{"formula": "MoRu2Cu", "sg": "I4/mmm", "xc": "MACE-MPA-0 (machine-learned potential)", "stiffness matrix element C44 [GPa]": 129.3, "Poisson's ratio (Voigt–Reuss–Hill average)": 0.368, "longitudinal wave velocity of the polycrystalline aggregate [km/s]": 5.704, "transverse sound velocity v_t of the polycrystalline aggregate [km/s]": 2.606, "θ_D from elastic constants [K]": 364.6}
{"formula": "Ba3Mg2Cu2As4", "sg": "P-3m1", "xc": "PET-OMat-S+D3(BJ) (machine-learned potential)", "stiffness matrix element C44 [GPa]": 37.26, "Poisson's ratio (Voigt–Reuss–Hill average)": 0.222, "longitudinal wave velocity of the polycrystalline aggregate [km/s]": 4.359, "transverse sound velocity v_t of the polycrystalline aggregate [km/s]": 2.606, "θ_D from elastic constants [K]": 292.1}
{"formula": "Ti3Co2Ni3", "sg": "P-62m", "xc": "PET-OMat-S (machine-learned potential)", "stiffness matrix element C44 [GPa]": 57.01, "Poisson's ratio (Voigt–Reuss–Hill average)": 0.359, "longitudinal wave velocity of the polycrystalline aggregate [km/s]": 5.731, "transverse sound velocity v_t of the polycrystalline aggregate [km/s]": 2.691, "θ_D from elastic constants [K]": 385.3}
{"formula": "BaPd2Al3", "sg": "P6/mmm", "xc": "PET-OMAD-S (machine-learned potential)", "stiffness matrix element C44 [GPa]": 45.47, "Poisson's ratio (Voigt–Reuss–Hill average)": 0.293, "longitudinal wave velocity of the polycrystalline aggregate [km/s]": 4.794, "transverse sound velocity v_t of the polycrystalline aggregate [km/s]": 2.593, "θ_D from elastic constants [K]": 319.8}